1. Ga5AlP4As2 (Pm), Sb substituting for P (site 1 of 4), 1 in 8: DFT-PBEsol substitution energy 1.0 eV
2. AlAs2Ga2P (C2, no. 5), magnesium replacing gallium (Mg_{Ga}) (next to 3 As and 1 P), 1 out of 12: hybrid DFT (HSE06) (remark: doubtful: it includes the strain energy of another functional's geometry) substitution energy 1.0 eV